Computed values

DFT-PBEsol predicts that Ga₅As₂Sb₃ (R3m, #160) (-0.75% biaxial strain in the (0001) plane) has a density of states within about 0.2 eV of the Fermi level of 0.032 states/eV per atom, an energy relative to the unstrained cell of 1.308 meV/atom and a mean in-plane stress, positive in tension of -0.980 GPa.
DFT (r2SCAN) predicts that La₂Au₆In (Fm3̄m, #225) (remark: doubtful) has a density of states within about 0.2 eV of the Fermi level of 0.526 states/eV per atom.
WC gives Zr₂AgGa₃ (R3̄m, #166) a density of states within about 0.2 eV of the Fermi level of 0.566 states/eV per atom.
r2SCAN-L predicts that Li₂IrBr₂Cl₄ (P1̄, #2) (+2% biaxial strain in the (001) plane) has a density of states within about 0.2 eV of the Fermi level of 0.814 states/eV per atom.
SG4 gives NiCu₄Al₂ (R3̄m, #166) (+2.4% uniaxial strain along [11-20]) a density of states within about 0.2 eV of the Fermi level of 0.374 states/eV per atom.
PBEsol+SOC predicts that YIrSi₃ (I4mm, #107) has a density of states within about 0.2 eV of the Fermi level of 0.282 states/eV per atom.
DFT-PBEsol gives Fe₂PtCo₂NiGa₂ (P4̄m2, #115) a density of states within about 0.2 eV of the Fermi level of 0.579 states/eV per atom, a spin polarisation near the Fermi level of -48.52 %, a shear modulus (Hill average) of 81.72 GPa, a Young's modulus (Hill average) of 216.9 GPa, an elastic constant C11 of 284.3 GPa and an elastic constant C12 of 155.5 GPa.
DFT (r2SCAN) predicts that Ti₆In₂N (P3̄m1, #164) (at 4.5 GPa) has a density of states within about 0.2 eV of the Fermi level of 1.042 states/eV per atom.
rev-vdW-DF2 gives NbMoS₂Se₂ (R3m, #160) a density of states within about 0.2 eV of the Fermi level of 0.484 states/eV per atom.
TM gives AlBSb2 (R3m) (+2.25% biaxial strain in the (10-10) plane, other dimensions held) a density of states within about 0.2 eV of the Fermi level of 0.031 states/eV per atom.
MS1 predicts that Hf₄SiC₅ (R3m, #160) has a density of states within about 0.2 eV of the Fermi level of 0.482 states/eV per atom.
DFT (r2SCAN) gives Ni2RuTaO6 (R3) (remark: doubtful) a density of states within about 0.2 eV of the Fermi level of 0.479 states/eV per atom.
DFT-PBEsol gives HgInPb (C2/m, #12) a density of states within about 0.2 eV of the Fermi level of 0.449 states/eV per atom.
DFT (LDA) gives TaTiN (P4/nmm) a density of states within about 0.2 eV of the Fermi level of 0.935 states/eV per atom.
DFT (r2SCAN) gives BaNbS₃ (Pm3̄m, #221) a density of states within about 0.2 eV of the Fermi level of 0.279 states/eV per atom.
HISS predicts that SrMg₂Ag₂ (I4/mmm, #139) (on the lattice of SrMg2Zn2) has a density of states within about 0.2 eV of the Fermi level of 0.483 states/eV per atom.
WC predicts that Sr₂RuPt₃Si₄ (P4̄m2, #115) has a density of states within about 0.2 eV of the Fermi level of 0.394 states/eV per atom.
DFT-PBEsol gives Ni2AgSn6 (C2/m) a density of states within about 0.2 eV of the Fermi level of 0.425 states/eV per atom.
revTPSS predicts that Nb₂Mo₂CN₃ (P3m1, #156) (at 4.5 GPa) has a density of states within about 0.2 eV of the Fermi level of 0.371 states/eV per atom.
TM gives L12 NbIr₃ a density of states within about 0.2 eV of the Fermi level of 0.367 states/eV per atom and a mean Fermi velocity of 6.235 10⁵ m/s.
r2SCAN+D3(BJ) gives Hf₂MoS₆ (R3̄, #148) (at 2 GPa) (remark: doubtful) a density of states within about 0.2 eV of the Fermi level of 0.330 states/eV per atom.
r2SCAN-L gives FeSnSi2 (Cmcm) a density of states within about 0.2 eV of the Fermi level of 0.414 states/eV per atom.
DFT (LDA) gives Zr₂NbGe₂ (P4/mbm, #127) a density of states within about 0.2 eV of the Fermi level of 0.501 states/eV per atom.
rev-vdW-DF2 gives Au₂NiSn (R3m, #160) a density of states within about 0.2 eV of the Fermi level of 0.548 states/eV per atom and a mean Fermi velocity of 6.112 10⁵ m/s.
DFT (LDA) predicts that Y₂TiPd₆ (P6/mmm, #191) (remark: doubtful) has a density of states within about 0.2 eV of the Fermi level of 0.904 states/eV per atom and a largest spin moment on one atom of 0.000 μB.
DFT (LDA) predicts that Zr₂Nb₄FeAs₂ (Amm2, #38) has a density of states within about 0.2 eV of the Fermi level of 0.521 states/eV per atom.
HSE12s+SOC gives CoAu₃Al₄ (P3̄m1, #164) (on the lattice of CoAu3Sn4) (remark: doubtful: the run may have ended in a false, metastable or unconverged electronic or spin state) a density of states within about 0.2 eV of the Fermi level of 0.429 states/eV per atom.
PBEsol+SOC gives Co₃Ni (P6₃/mmc, #194) a density of states within about 0.2 eV of the Fermi level of 0.688 states/eV per atom, a largest spin moment on one atom of 1.612 μB and a largest orbital moment on one atom, in size of 0.066 μB.
r2SCAN-L predicts that Ti₃Nb₂Cr₂ (C2/m, #12) has a density of states within about 0.2 eV of the Fermi level of 1.364 states/eV per atom.
r2SCAN-L predicts that Sc₃Au₂Zn₄ (C2/m, #12) has a density of states within about 0.2 eV of the Fermi level of 0.551 states/eV per atom.
DFT (LDA) predicts that a free-standing 2D crystal of PdNb₂S₆ has a density of states within about 0.2 eV of the Fermi level of 0.164 states/eV per atom.
optB88-vdW gives Sc5SeP4 (R-3m) a density of states within about 0.2 eV of the Fermi level of 0.237 states/eV per atom.